HSE gives trigonal intermetallic Ni$_{3}$Au$_{6}$Sn$_{2}$Bi (space group P3m1, trigonal) a theoretical E$_{g}$ of 0.00 eV. HSE12s gives hexagonal HfN$_{2}$SiZr$_{4}$ (space group P$\bar{6}$m2, hexagonal) (+1.2% (0001) biaxial strain) a theoretical E$_{g}$ of 0.00 eV. r²SCAN predicts that LuNiSi (space group I41md) has a theoretical E$_{g}$ of 0.00 eV. HSE gives orthorhombic B$_{4}$C$_{2}$RhRu$_{3}$Y$_{2}$ (space group C222, orthorhombic) a theoretical E$_{g}$ of 0.00 eV. HSE predicts that ScAlO3 (space group P21/m) has a theoretical E$_{g}$ of 6.80 eV. HSE predicts that cubic Ag$_{4}$O$_{4}$STe (space group P2$_{1}$3, cubic) has a theoretical E$_{g}$ of 1.82 eV. HSE06+D3 predicts that rhombohedral GeInTe$_{3}$ (space group R$\bar{3}$, rhombohedral) (-1.5% (0001) biaxial strain) has a theoretical E$_{g}$ of 1.19 eV. SG4 predicts that trigonal HfMo$_{3}$W$_{2}$N$_{6}$ (hafnium molybdenum tungsten nitride) (space group P3m1, trigonal) has a theoretical E$_{g}$ of 0.00 eV. HSE predicts that orthorhombic AgC$_{2}$N$_{3}$ (space group Cmcm, orthorhombic) (uniaxially strained by +1% along [001]) has a theoretical E$_{g}$ of 4.07 eV. PBEsol+DMFT predicts that rhombohedral intermetallic Y$_{2}$AlCo$_{3}$ (space group R$\bar{3}$m, rhombohedral) (in the Y$_{2}$FeCo$_{3}$ lattice) has a theoretical E$_{g}$ of 0.00 eV. DD-RSH-CAM predicts that monoclinic C$_{6}$H$_{2}$F$_{4}$ (space group P2$_{1}$/c, monoclinic) has a theoretical E$_{g}$ of 7.31 eV. r²SCAN gives Ga3Al4P6As (space group R3m) (+3.6% biaxial strain in the (0001) plane, other dimensions held) a theoretical E$_{g}$ of 1.53 eV.